First-principles data

[PET-MAD, harmonic, on a structure that the potential relaxed and DFT didn't] B2SeS2 in C2/c: frequency of the softest zone-centre optic mode with a machine-learning interatomic potential (negative when imaginary) = 27 cm⁻¹, highest Γ-point phonon frequency without LO-TO splitting (machine-learning potential) = 806 cm⁻¹, lowest phonon frequency at cell-doubling wavevectors from a machine-learning potential (negative if imaginary) = 19 cm⁻¹, MLIP minimum phonon frequency ω_min (negative if imaginary, otherwise 0) = 0 cm⁻¹, highest phonon frequency from a machine-learned interatomic potential = 806 cm⁻¹, ⟨ωph⟩ (ML potential) = 404 cm⁻¹
[PET-MAD, harmonic, on a structure that the potential relaxed and DFT didn't] SrAgAl in Pmma: frequency of the softest zone-centre optic mode with a machine-learning interatomic potential (negative when imaginary) = 61 cm⁻¹, highest Γ-point phonon frequency without LO-TO splitting (machine-learning potential) = 233 cm⁻¹, lowest phonon frequency at cell-doubling wavevectors from a machine-learning potential (negative if imaginary) = 39 cm⁻¹, MLIP minimum phonon frequency ω_min (negative if imaginary, otherwise 0) = 0 cm⁻¹, highest phonon frequency from a machine-learned interatomic potential = 234 cm⁻¹, ⟨ωph⟩ (ML potential) = 126 cm⁻¹
[PET-MAD, harmonic, on a structure that the potential relaxed and DFT didn't] SrZnO in P4/nmm: frequency of the softest zone-centre optic mode with a machine-learning interatomic potential (negative when imaginary) = 7 cm⁻¹, highest Γ-point phonon frequency without LO-TO splitting (machine-learning potential) = 462 cm⁻¹, lowest phonon frequency at cell-doubling wavevectors from a machine-learning potential (negative if imaginary) = 3 cm⁻¹, MLIP minimum phonon frequency ω_min (negative if imaginary, otherwise 0) = 0 cm⁻¹, highest phonon frequency from a machine-learned interatomic potential = 462 cm⁻¹, ⟨ωph⟩ (ML potential) = 183 cm⁻¹
[PET-OMat, harmonic, on a structure that the potential relaxed and DFT didn't] tetragonal SrMn3HfN5 in P4/nmm, No. 129: frequency of the softest zone-centre optic mode with a machine-learning interatomic potential (negative when imaginary) = 16 cm⁻¹, highest Γ-point phonon frequency without LO-TO splitting (machine-learning potential) = 729 cm⁻¹, lowest phonon frequency at cell-doubling wavevectors from a machine-learning potential (negative if imaginary) = 8 cm⁻¹, MLIP minimum phonon frequency ω_min (negative if imaginary, otherwise 0) = 0 cm⁻¹, highest phonon frequency from a machine-learned interatomic potential = 755 cm⁻¹, ⟨ωph⟩ (ML potential) = 318 cm⁻¹
[PET-MAD, harmonic, on a structure that the potential relaxed and DFT didn't] monoclinic Zr(CO3)2 in P21/c, No. 14: frequency of the softest zone-centre optic mode with a machine-learning interatomic potential (negative when imaginary) = 66 cm⁻¹, highest Γ-point phonon frequency without LO-TO splitting (machine-learning potential) = 1563 cm⁻¹, lowest phonon frequency at cell-doubling wavevectors from a machine-learning potential (negative if imaginary) = 45 cm⁻¹, highest phonon frequency from a machine-learned interatomic potential = 1618 cm⁻¹
[PET-MAD, harmonic, on a structure that the potential relaxed and DFT didn't] orthorhombic ZnPd2SiO5 in P2221, No. 17: frequency of the softest zone-centre optic mode with a machine-learning interatomic potential (negative when imaginary) = 17 cm⁻¹, highest Γ-point phonon frequency without LO-TO splitting (machine-learning potential) = 1164 cm⁻¹, lowest phonon frequency at cell-doubling wavevectors from a machine-learning potential (negative if imaginary) = 8 cm⁻¹, MLIP minimum phonon frequency ω_min (negative if imaginary, otherwise 0) = 0 cm⁻¹, highest phonon frequency from a machine-learned interatomic potential = 1164 cm⁻¹, ⟨ωph⟩ (ML potential) = 412 cm⁻¹
[PET-MAD, harmonic, on a structure that the potential relaxed and DFT didn't] monoclinic Ba2HfOS3 in C2/m, No. 12: frequency of the softest zone-centre optic mode with a machine-learning interatomic potential (negative when imaginary) = 43 cm⁻¹, highest Γ-point phonon frequency without LO-TO splitting (machine-learning potential) = 713 cm⁻¹, lowest phonon frequency at cell-doubling wavevectors from a machine-learning potential (negative if imaginary) = 34 cm⁻¹, MLIP minimum phonon frequency ω_min (negative if imaginary, otherwise 0) = 0 cm⁻¹, highest phonon frequency from a machine-learned interatomic potential = 755 cm⁻¹, ⟨ωph⟩ (ML potential) = 191 cm⁻¹
[PET-MAD, harmonic, on a structure that the potential relaxed and DFT didn't] monoclinic Ba2GaO3 in Pc, No. 7: frequency of the softest zone-centre optic mode with a machine-learning interatomic potential (negative when imaginary) = 35 cm⁻¹, highest Γ-point phonon frequency without LO-TO splitting (machine-learning potential) = 667 cm⁻¹, lowest phonon frequency at cell-doubling wavevectors from a machine-learning potential (negative if imaginary) = 25 cm⁻¹, MLIP minimum phonon frequency ω_min (negative if imaginary, otherwise 0) = 0 cm⁻¹, highest phonon frequency from a machine-learned interatomic potential = 672 cm⁻¹, ⟨ωph⟩ (ML potential) = 232 cm⁻¹
[a learned potential, harmonic, on a structure that the potential relaxed and DFT didn't] tetragonal Cs2Ba2OTe2 in I4/mmm, No. 139: frequency of the softest zone-centre optic mode with a machine-learning interatomic potential (negative when imaginary) = 44 cm⁻¹, highest Γ-point phonon frequency without LO-TO splitting (machine-learning potential) = 189 cm⁻¹, lowest phonon frequency at cell-doubling wavevectors from a machine-learning potential (negative if imaginary) = 12 cm⁻¹, MLIP minimum phonon frequency ω_min (negative if imaginary, otherwise 0) = 0 cm⁻¹, highest phonon frequency from a machine-learned interatomic potential = 328 cm⁻¹, ⟨ωph⟩ (ML potential) = 94 cm⁻¹
[PET-MAD, harmonic, on a structure that the potential relaxed and DFT didn't] monoclinic AuTaSe in C2/m, No. 12: frequency of the softest zone-centre optic mode with a machine-learning interatomic potential (negative when imaginary) = 3 cm⁻¹, highest Γ-point phonon frequency without LO-TO splitting (machine-learning potential) = 275 cm⁻¹, lowest phonon frequency at cell-doubling wavevectors from a machine-learning potential (negative if imaginary) = -57 cm⁻¹, MLIP minimum phonon frequency ω_min (negative if imaginary, otherwise 0) = -57 cm⁻¹, highest phonon frequency from a machine-learned interatomic potential = 281 cm⁻¹
[PET-MAD, harmonic, on a structure that the potential relaxed and DFT didn't] Zn3InN3 in R3m: frequency of the softest zone-centre optic mode with a machine-learning interatomic potential (negative when imaginary) = 74 cm⁻¹, highest Γ-point phonon frequency without LO-TO splitting (machine-learning potential) = 612 cm⁻¹, lowest phonon frequency at cell-doubling wavevectors from a machine-learning potential (negative if imaginary) = 47 cm⁻¹, MLIP minimum phonon frequency ω_min (negative if imaginary, otherwise 0) = 0 cm⁻¹, highest phonon frequency from a machine-learned interatomic potential = 639 cm⁻¹, ⟨ωph⟩ (ML potential) = 295 cm⁻¹
[PET-MAD, harmonic, on a structure that the potential relaxed and DFT didn't] monoclinic CuPtSe2 in P21/m, No. 11: frequency of the softest zone-centre optic mode with a machine-learning interatomic potential (negative when imaginary) = 6 cm⁻¹, highest Γ-point phonon frequency without LO-TO splitting (machine-learning potential) = 255 cm⁻¹, lowest phonon frequency at cell-doubling wavevectors from a machine-learning potential (negative if imaginary) = 3 cm⁻¹, MLIP minimum phonon frequency ω_min (negative if imaginary, otherwise 0) = 0 cm⁻¹, highest phonon frequency from a machine-learned interatomic potential = 273 cm⁻¹, ⟨ωph⟩ (ML potential) = 156 cm⁻¹